Calculated properties

Formula & Symmetry & System & Method & Remark & Result \\
\hline
one Pd solute atom at a top-plane substitutional site of the Ir(211) stepped surface & - & - & r²SCAN+rVV10 on rescaled rev-vdW-DF2 geometries & the same calculation in rev-vdW-DF2 missed its lab check on pure metals & substitution energy E_sub (Pd on the Ir site, elemental solid reference states) -0.62 eV; segregation energy ΔE_seg referenced to a like site 4.6 Å beneath the surface (negative values favour this site) -1.08 eV \\
substitutional vanadium on an tungsten site in a-W2C & - & mean over sites & RPBE on r²SCAN geometries & not checked against measurements; a learned potential made the glass & substitutional energy with respect to bulk vanadium and bulk tungsten -1.02 eV \\
Ga–P bond oxidation in Ga(OH)2(H2O)-PH2 (GaP cluster model) by aqueous H2O2 & - & 1 further explicit water, etchant at 1 mol/L, multistep oxidation & LC-ωPBE-D3(BJ)/SMD//B3LYP-D4 & this method missed its lab check; includes the metal's uptake of water; the metal may hold too few waters & Gibbs free energy change from the separated reactants to the product complex at 25 °C -355.8 kJ/mol \\
PbF2(111) in the β phase & - & reaction Pb* + 2 F* + 2 pyridine(g) → Pb vacancy + PbF2(py)2(g) (py = pyridine) at a top Pb atom (originally bonded to 7 F), 1.35 nm² cell & ωB97M-V//r²SCAN+rVV10 & not checked against measurements; the vacancy's form may be peculiar to r2SCAN+rVV10 & total reaction energy per atom removed 1.37 eV \\
CH2F2/Rh(100) & - & - & rev-vdW-DF2 & - & d_F–C of the adsorbed species 1.38 Å; d_C–H of the adsorbed species 1.10 Å \\
AlN & - & (C_N + Be_Al) complex, charge +1, spin 1/2, about Cs symmetry, nucleus: C with 1 N at 1.53 Å, 1 Be at 1.85 Å and 3 Al at 1.94 to 2.23 Å, part of the defect and with the most spin & r²SCAN on HSE06 geometries & this charge is never the stable one & Voronoi spin population of the atom 0.563 electrons \\
bare Mo(110) & - & N atom (in C2H6N; bonded to 2 C, and to 2 Mo of the surface) of the adsorbed product of the step Ta(NMe2)5 → Ta(NMe2)4* + NMe2*, coverage 0.89 per nm² & r²SCAN ΔSCF on r²SCAN+rVV10 geometries & not checked against measurements; the product may have lower forms & core-level N 1s binding-energy shift (relative to N bonded to 2 C and Ta in gaseous Ta(NMe2)5, a mean over 5 such atoms, after adding the adsorbate-free surface's work function) 0.35 eV; initial-state part of the N 1s shift (relative to N bonded to 2 C and Ta in gaseous Ta(NMe2)5, a mean over 5 such atoms, after adding the adsorbate-free surface's work function) 2.44 eV; final-state (screening) part of the N 1s shift (relative to N bonded to 2 C and Ta in gaseous Ta(NMe2)5, a mean over 5 such atoms, after adding the adsorbate-free surface's work function) -2.09 eV \\
H-terminated Ge(110) (one H per top Ge) with 0.7 O per nm² adsorbed & - & 1.36 nm² cell & r²SCAN+rVV10 & from a provisional projection & avg. ICOHP (Ge–Ge back bonds, intact), before modification, surface Ge binding 1 added O -5.32 eV; avg. ICOHP (Ge–Ge back bonds, intact), after modification, surface Ge bound to 1 added O -5.34 eV \\
TS of the ligand exchange SiHCl3(g) + Ga(CH3)3(g) → SiCl3CH3(g) + GaH(CH3)2(g) & - & singlet path & ωB97X-D3(BJ) & - & imaginary frequency ν‡ (absolute value) 46 cm⁻¹; Si–Ga distance for the extra bond between the two reactants 2.70 Å; Si-Ga Mayer bond order (extra bond between the reactants) 0.25; sum of Hirshfeld charges on the atoms of the first reactant -0.24 e \\
amorphous indium gallium zinc oxide with an atomic ratio of In:Ga:Zn = 4:2:3 & - & Zn atom (neighbours O at 1.91, 1.95 and 2.09 Å; H at 1.68 Å; nearest metal In at 3.03 Å; 1.68 Å from the defect) at an O vacancy holding one H (charge 0; as H on metal; the missing O was bonded to 1 In, 1 Ga and 2 Zn; nearest metals Zn at 1.8 Å, Ga at 1.9 Å, Zn at 2.1 Å, In at 2.6 Å and Zn at 3.3 Å) & LAK on r²SCAN geometries & a learned potential made the glass; it may ionize in a larger cell; this form is never the stable one in HSE06 & s-orbital spin population in the atom's PAW sphere 0.002 electrons; spin-up minus spin-down p occupancy of the atom's PAW sphere 0.007 electrons; net spin of d character in the atom's projector augmented-wave sphere 0.005 electrons \\
C diffusion along the coincidence interface of Cu(111) with N-terminated wurtzite AlN(000-1) & - & matched at 13:9 surface cells, rotated by 13.9°, AlN strained by -2.2% and -2.2% & DFT (PBEsol) & the same calculation in r2SCAN missed its lab check; an idealized interface; the cell's two interfaces act on each other across the thin layer & E_m of interstitial C along [-101] 0.67 eV; E_m of interstitial C along [1-21] 0.67 eV \\
bare Ti(0001) & - & surface Ti atom (bonded to 9 Ti, and to 3 C of the adsorbate; 0.2 Å above the adsorbate-free surface's top heavy atom) beside reacted acetylacetone (enol) (split into C5H7O (on Ti), O (on Ti) and H (on Ti)), coverage 0.84 per nm² & PBEsol ΔSCF on r²SCAN+rVV10 geometries & its lab check passed, but had no case like this; other products may be lower & Ti 2p3/2 binding energy (referenced to the Fermi level, calibrated to one measured line) 453.75 eV; titanium 2p3/2 core-electron binding energy shift (ΔCEBE) from the same level in the substrate 0.01 eV \\
W2N & I41/amd, No. 141 & unsupported nanowire of diameter 0.59 nm with its axis along [001], made, 18 atoms per repeat, as W12N6, 300 K, current along the wire & DFT (r2SCAN) & not checked against measurements; magnetic here, unlike the bulk, perhaps spuriously; functionals differ widely on its moments; another spin state competes & ballistic conductance G with a rigid -0.2 eV shift of the Fermi level 1.89 G₀; ballistic conductance G with a rigid -0.1 eV shift of the Fermi level 0.833 G₀; ballistic conductance G with a rigid +0.1 eV shift of the Fermi level 0.972 G₀; ballistic conductance G with a rigid +0.2 eV shift of the Fermi level 1.34 G₀ \\
silanol-terminated SiO2 (α-cristobalite, (101) face) with 4.9 single ≡Si–OH sites per nm² & - & N atom (in C6H18N3V; bonded to 2 C and V; one of 3 alike) of the adsorbed product of the step O-H* + V(NMe2)4 → O-V(NMe2)3* + HNMe2, coverage 0.61 per nm² & PBEsol ΔSCF on r²SCAN+rVV10 geometries & not checked against measurements; the product may have lower forms & ΔE_B(N 1s) relative to N bound to 3 H in NH3(g) -1.83 eV \\
gaseous BCl(OH2) & - & name: aquachloroboron & G0W0@ωB97X-D3(BJ)//ωB97X-D3(BJ) & - & ionisation energy of occupied level 1, counted from the highest, degenerate levels grouped 10.6 eV; ionisation energy of occupied level 2, counted from the highest, degenerate levels grouped 11.7 eV; ionisation energy of occupied level 3, counted from the highest, degenerate levels grouped 13.9 eV; ionisation energy of occupied level 4, counted from the highest, degenerate levels grouped 14.4 eV; ionisation energy of occupied level 5, counted from the highest, degenerate levels grouped 17.9 eV; ionisation energy of occupied level 6, counted from the highest, degenerate levels grouped 17.9 eV \\
fluorinated bixbyite In2O3(111), with 10.1 F per nm² & - & etch step *InF3 + HF(g) → *InF3-F + H (on 1 O) (HF splitting its H-F bond), at a site with one In that starts bonded to O at 2.09, O at 2.17, O at 2.29, F at 2.11, F at 2.16 and F at 2.24 Å, 1.78 nm² cell & r²SCAN+rVV10 & a surface atom is also pulled from its site; one edge is a state of the slab's back; the surface has many forms, and lower ones may exist & theoretical band gap of the thin slab with adsorbed products, including surface states 1.55 eV \\
Ga2O3 with an amorphous structure & - & Ga atom (with a share of the trapped electrons; neighbours O at 1.86, 1.87, 2.03 and 2.28 Å; nearest metal Ga at 2.40 Å; 3.0 Å from the defect) at interstitial H (charge -1; as a hydroxyl; nearest metals Ga at 2.3 Å, Ga at 2.3 Å, Ga at 2.4 Å, Ga at 2.5 Å and Ga at 2.9 Å) & DFT (r2SCAN) & a learned potential made the glass; metals trap two of the electrons; includes a lasting rearrangement of the glass & defect-induced increase in the s-electron population of the atom's sphere 0.10 \\
m-ZrO2 & - & (V_O + Nb_Zr) complex, charge -1, spin 1, on the O site with 4 Zr at a mean 2.21 Å, about C1 symmetry, nucleus: Nb with 6 O at 2.12 to 2.27 Å, part of the defect and with the most spin & r²SCAN on HSE06 geometries & not checked against measurements & ⁹³Nb quadrupolar coupling constant (C_Q) -25.6 MHz \\
one oxygen atom introduced into the amorphous Ni60Nb40 structure & - & in one cell, at the highest saddle of the easiest endless path, with nearby atoms Ni 1.89, Nb 2.02, Nb 2.03, Ni 2.17, Nb 2.29, Nb 2.57 Å away, without zero-point energy & PBEsol on rescaled r²SCAN geometries & not checked against measurements; an unconverged hop may be higher; for H in metallic glasses such barriers are mostly above the measured ones; a learned potential made the glass & energy barrier to permeation per permeating atom measured from gas-phase O2 (S = 1) -2.01 eV \\
gallium zinc oxide (amorphous, 2 Ga per 1 Zn) & - & O atom (bonded to 3 Ga; 3.40 Å from the defect) at an O vacancy holding one H (charge -1; as H on metal; the missing O was bonded to 2 Ga and 1 Zn; nearest metals Ga at 1.6 Å, Zn at 1.8 Å, Ga at 3.1 Å, Zn at 3.4 Å and Ga at 3.5 Å) & HSE06 on r²SCAN geometries & such values missed their lab check; a learned potential made the glass; metals trap two of the electrons & ¹⁷O quadrupolar coupling constant C_Q 5.33 MHz \\
gallium zinc oxide (amorphous, 5 Ga per 1 Zn) & - & O atom (neighbours Ga at 1.78 Å (which has 4 O), Zn at 1.95 Å (5 O), Zn at 1.97 Å (4 O); 3.54 Å from the defect) at an O vacancy (charge 0; the missing O was bonded to 3 Ga and 1 Zn; nearest metals Ga at 1.6 Å, Ga at 1.8 Å, Ga at 2.1 Å, Zn at 2.7 Å and Ga at 3.5 Å) & r²SCAN ΔSCF & not checked against measurements; a learned potential made the glass & O 1s core-level shift (CLS) from the mean O binding energy in the pristine film -0.86 eV \\
alpha-Al2O3 & R-3c & interstitial Pt, net spin 1 μB at charge +3 and 0 μB at charge +2 & DD-r²SCAN & the same atoms are lower as another defect & triple donor level (+2/+3) above E_v 3.80 eV; triple donor level (+2/+3) below E_c 6.35 eV \\
bixbyite Sc2O3 & - & (H_i + Zr_Sc) complex, charge 0, C1 symmetry, local vibrational mode: the 3rd highest of 3 & PBEsol at r²SCAN's lattice & - & ω_harm (80-site cell, 1 k-point) 845 cm⁻¹ \\
lone Mo adatom on the Sb-alloyed W(110) surface, with Sb in 25% of top-layer sites & - & - & r²SCAN+rVV10 & not checked against measurements; the adatom is metastable, as it's lower once it enters or rearranges the surface; it may sink or react before it hops; a lower route may have been missed; the added element's arrangement is assumed & surface migration energy by the hopping mechanism, easiest direction 1.108 eV \\